1. free pair of neutral tungsten and gold atoms, lowest-energy electronic solution found, classical scattering integral over the repulsive part of the pair potential, W impact on Au at rest, energy as E_lab: scalar-relativistic r2SCAN (remark: not checked against measurements) nuclear contribution to the stopping cross section at 193 eV 529 eV Å², nuclear contribution to the stopping cross section at 580 eV 1070 eV Å², nuclear contribution to the stopping cross section at 1933 eV 2140 eV Å², nuclear contribution to the stopping cross section at 5800 eV 3790 eV Å²